TeAsCl [P3m1] | HSE06+D3 | atomic volume 27 Å³/atom
Ge2TiF8 [C2/m] | r²SCAN+rVV10 | atomic volume 14 Å³/atom